Simulation summary

- tetragonal F2SeW (space group P4/mbm): r²SCAN+U+rVV10 density 6.53 g/cm³, energy above competing phases 226 meV/atom, states at Fermi level 0.17 per eV per atom
- triclinic Al2CuO6Sb (space group P-1), NM calculation: r²SCAN+rVV10 volume 10 Å³ per atom
- Mn6Pd7Al5 (space group P-62m): r2SCAN volume 15 Å³ per atom
- trigonal CuO2Pb (space group P-3m1): r²SCAN+U+rVV10 largest atomic moment 0.63 μB, magnetisation 0.00 T, lead of parallel spins over the best other order -31 meV per magnetic atom